Within HSE06 hybrid DFT, an In vacancy near the Al₂O₃/cation-terminated In₀.₅Ga₀.₅As(001) interface (9.3 Å into the In0.5Ga0.5As from interface 2, the lower cation-terminated (001) face of In0.5Ga0.5As against Al2O3, at a site bonded to 4 As) (remark: one site in one model; a metastable level; the defect moves or rebonds away from this site; this method missed its lab check; includes rebonding) is found to have a vertical trap level above E_V of In₀.₅Ga₀.₅As, charge state +3 → +2 of 0.87 eV, a reorganization energy in the final charge state, q = +3 → +2 of 0.46 eV, a vertical trap level above E_V of In₀.₅Ga₀.₅As, charge state +2 → +3 of -0.22 eV, a reorganization energy in the final charge state, q = +2 → +3 of 0.63 eV and a mass-weighted atomic displacement on charge capture or emission, ΔQ (+3/+2) of 9.3 amu^½ Å.